According to DFT (r2SCAN), cubic AgPdP (space group F4̄3m) has a resistivity ρ at 300 K of 20 micro-ohm cm.

According to DFT (PBEsol), tetragonal ScTaP₂ (space group P4/mmm) has a Debye temperature Θ_D from the average sound velocity of 440.2 K.

At the DFT (r2SCAN) level, tetragonal IrCuZnAl (space group I4̄m2) shows a V/N of 13 Å³/atom.

According to MACE-MPA-0 (machine-learned potential), orthorhombic ordered MgSn₂S₂.₅Se₀.₅ (space group Pmm2) has an enthalpy of formation of -0.7 eV atom⁻¹.

At the DFT (PBEsol) level, tetragonal Mg₂KInS₄ (space group I4̄2m) shows an enthalpy of formation of -1.1 eV atom⁻¹.

At the DFT (PBEsol) level, monoclinic CaZnTeO₅ (space group C2/c) shows a low-frequency dielectric constant of 12.

At the SevenNet-0 (machine-learned potential) level, trigonal Ta₄VC₂N₃ (space group P3m1) (remark: without LO-TO splitting) shows a highest optical phonon frequency at Γ of 638 cm^-1.

According to DFT (r2SCAN), rhombohedral YSnN₂ (space group R3̄m) has a D(E) averaged from about 0.2 eV below to about 0.2 eV above E_F of 0.755 states/eV per atom and an average electron speed at the Fermi level of 2.766 10⁵ m/s.

At the DFT (r2SCAN) level, tetragonal LiLa₂CuO₂Te₂ (space group P4̄m2) shows a crystal density of 6.313 g/cm³, a nearest-neighbor distance averaged over all atoms of 2.539 Å, an a-axis lattice constant of 4.206 Å, a lattice parameter c of 9.449 Å and an average distance from the Te site to its 4 nearest neighbors of 2.672 Å.

According to DFT (PBEsol), tetragonal TiVTa₆ (space group P4/mmm) has a V/N of 17 Å³/atom.

According to DFT (r2SCAN), Al4SiGe3P4 (space group Cm) has an a-axis lattice constant of 19.44 Å, a b lattice parameter of 3.900 Å, a lattice parameter c of 6.753 Å, a crystal density of 3.121 g/cm³, a nearest-neighbor distance averaged over all atoms of 2.375 Å and an angle β between the conventional lattice vectors a and c of 96.65 degrees.

At the Stillinger-Weber (force field) level, tetragonal ordered Zn₀.₂Hg₀.₈Se₀.₄Te₀.₆ (space group I4̄m2) shows a lowest zone-center optical phonon frequency (negative if imaginary) of 30.86 cm^-1.